compound, space group, method, result
ErZr3Ir2, Pmc21, r2SCAN, volume 21.1 Å³ per atom
Ga(NO2)(NO3)4, "I-4, #82", r2SCAN+rVV10, energy of formation -0.46 eV per atom